* W6Ir5Pt in Pmm2: revTPSS density of states within about 0.4 eV of the Fermi level 0.571 states/eV per atom
* SnSi9 in I-4m2, -0.5% uniaxial strain along [001]: PET-MAD-S 1.6 (machine-learned potential) (remark: without LO-TO splitting) highest zone-center phonon 498 cm⁻¹
* NiHgO4 in Amm2: rev-vdW-DF2 density 8.085 g/cm³, mean distance to the nearest neighbour 1.975 Å, lattice constant a 3.711 Å, lattice constant b 2.996 Å, lattice constant c 11.94 Å, mean distance from the Hg site to its 6 nearest neighbours 2.356 Å
* Fe2P-type GePd₂, +3% (0001) biaxial strain: RPBE density of states within about 0.2 eV of the Fermi level 0.241 states/eV per atom
* tetragonal Fe₆Pd₅Pt in P4/mmm, tetragonal: r²SCAN (remark: doubtful: it includes the strain energy of another functional's geometry) formation energy -0.16 eV per atom
* orthorhombic CoPtW₂ in Pmm2, orthorhombic: DFT-LDA volume 13.7 Å³ per atom
* orthorhombic ordered Hf₀.₂₅Zr₀.₇₅S₂ in Amm2, orthorhombic: GGA-PBE density 4.732 g/cm³, mean distance to the nearest neighbour 2.546 Å, lattice constant a 4.412 Å, lattice constant b 8.799 Å, lattice constant c 12.81 Å, mean distance from the S site to its 2 nearest neighbours 2.548 Å
* RhCu in Pm-3m: PET-OMat-S (machine-learned potential) shear modulus (Hill average) 35.86 GPa, Young's modulus (Hill average) 100.6 GPa, energy relative to the Pmma structure 41.42 meV/atom, Poisson's ratio (Hill average) 0.403